Calculated properties

Calculations on a Zn atom (bonded to 4 O; 3.49 Å from the defect) at an O vacancy (charge 0; the missing O was bonded to 2 In, 1 Ga and 1 Zn; nearest metals Zn at 1.8 Å, Ga at 1.9 Å, In at 2.6 Å, In at 2.6 Å and Ga at 3.3 Å) in a-InGaZnO4 at a low density of 4.75 g/cm³ with HSE06 on r²SCAN geometries (remark: such values missed their lab check; a learned potential made the glass) yield a ⁶⁷Zn quadrupole coupling constant (C_Q) of 29.6 MHz.